Calculated properties

Calculations on NaMgF3 (Pnma) with r²SCAN yield a lowest zone-center optical phonon frequency (negative if imaginary) of 99.95 1/cm, a mean electronic dielectric constant ε_∞ of 1.902 and a n_∞ (orientational average) of 1.379. Experiment gives it a refractive index of 1.364 (orthorhombic perovskite (neighborite), at 589 nm). Calculations on orthorhombic vanadium pentoxide (#55) with RPBE (remark: doubtful: it includes the strain energy of another functional's geometry) yield a formation energy per atom of -2.17 eV atom⁻¹. As measured, V2O5 (Pmmn) has a formation enthalpy of -373 kcal/mol (298 K). Calculations on tetragonal scandium tantalate (#115) (in the YTaO₄ lattice) with DFT-LDA yield a nearest-neighbor distance averaged over all atoms of 2.022 Å and an average distance from the Sc site to its 8 nearest neighbors of 2.274 Å. With GGA-PBEsol, we obtain for trigonal Ru₃Co₆Ag₅ (#156) a D_calc of 10.66 g/cm3, a nearest-neighbor distance averaged over all atoms of 2.523 Å, a lattice parameter along the a axis of 2.667 Å, a cell parameter along the c axis of 30.26 Å and an average distance from the Ag site to its 12 nearest neighbors of 2.751 Å. With MACE-MPA-0 (machine-learned potential), we obtain for rhombohedral Zn₆TeSe₅ (#155) a formation energy per atom of -0.37 eV atom⁻¹. With AM05, we obtain for rhombohedral HfZr₃C₃N (#160) (biaxially strained by +1.6% in the (0001) plane) an electronic density of states near the Fermi level (within about 0.2 eV) of 0.158 states/eV per atom. Calculations on trigonal Ge₃P₄ (#159) with DFT-LDA yield a cell volume per atom of 20.7 Å³ per atom. With PBE+U, we obtain for Rb6V2O7 (P21/c) a cell volume per atom of 21.8 Å³ per atom. Calculations on monoclinic ordered PtCoGe₀.₅Si₁.₅ (#6) with PET-OMat-S (machine-learned potential) (remark: without LO-TO splitting) yield a maximum zone-center phonon frequency (no LO-TO splitting) of 397 1/cm. Calculations on hexagonal MoReP₂Cl₂ (#187) (at 3 gigapascals) with PBE+D3(BJ) yield a lattice parameter along the a axis of 2.962 Å, a cell parameter along the c axis of 12.47 Å, a D_calc of 7.271 g/cm3, a nearest-neighbor distance averaged over all atoms of 2.488 Å, a min. P–1NN distance of 2.450 Å and a longest P–neighbour distance in the first coordination sphere of 2.450 Å. Calculations on SiCO4 (P21) (+0.8% biaxial strain in the (010) plane) with PET-MAD-S 1.6 (machine-learned potential) yield a strain energy of 0.743 meV atom⁻¹ and a ⟨σ_∥⟩ (tension positive) of 1.382 GPa. Calculations on tetragonal MgLaScO₄ (#107) with r²SCAN yield a lattice parameter along the a axis of 3.809 Å, a cell parameter along the c axis of 11.83 Å, a D_calc of 5.266 g/cm3 and a nearest-neighbor distance averaged over all atoms of 1.981 Å.